Computed values

- La2Hf2SiO9 in C2/m: DFT-r2SCAN CBM effective mass 1.20 m0